DFT results

NiIr$_{3}$Sc$_{4}$ [I4/mmm, No. 139], Ru substituting for Ir ($\mathrm{Ru_{Ir}}$) (site 1 of 2), sublattice concentration 1/12
functional: DFT-r2SCAN
substitution energy: 0.91 eV

SnGaAg$_{6}$ [P4/mmm, No. 123], Pb substituting for Ag ($\mathrm{Pb_{Ag}}$) (next to 8 Ag and 4 Ga), sublattice concentration 1/24
functional: DFT-HSE06
remark: doubtful: it includes the strain energy of another functional's geometry
substitution energy: 0.67 eV

RuLaMgBaO$_{6}$ [I$\bar{4}$, No. 82], Rb substituting for Ba ($\mathrm{Rb_{Ba}}$), sublattice concentration 1/4
functional: vdW-DF2
remark: not the ground state; doubtful: it includes the strain energy of another functional's geometry
substitution energy: 4.00 eV

Al$_{2}$Ti [Cmmm, No. 65], Ag substituting for Al ($\mathrm{Ag_{Al}}$) (site 1 of 3), sublattice concentration 1/24
functional: DFT-PBEsol
substitution energy: 0.47 eV

InAuPdLa [R3m, No. 160], Cd substituting for Au ($\mathrm{Cd_{Au}}$), sublattice concentration 1/8
functional: DFT-r2SCAN
substitution energy: 0.67 eV

AgLaFr$_{2}$Br$_{6}$ [Fm$\bar{3}$m, No. 225], S substituting for Br ($\mathrm{S_{Br}}$), sublattice concentration 1/18
functional: DFT-PBEsol
remark: doubtful: the cell isn't fully relaxed
substitution energy: 2.38 eV

1T-VSe2 [P-3m1], Sn substituting for V, 1 in 9
functional: PET-OMat-S (machine-learned potential)
remark: not the ground state; doubtful: it includes the strain energy of another functional's geometry
substitution energy: 1.93 eV

Rb2B2Se7 [P-1], C substituting for B, 1 in 8
functional: DFT-r2SCAN
substitution energy: 3.58 eV